Computed values

Crystal  Symmetry  Theory  Result
orthorhombic NiPdPt  No. 63  r2SCAN meta-GGA  average QTAIM atomic volume of Ni 10.0 Å³; average QTAIM atomic volume of Pd 14.6 Å³; average QTAIM atomic volume of Pt 17.0 Å³
orthorhombic Fe₃Ni₂Ir  No. 65  r2SCAN meta-GGA  average QTAIM atomic volume of Fe 10.4 Å³; average QTAIM atomic volume of Ni 11.7 Å³; average QTAIM atomic volume of Ir 16.9 Å³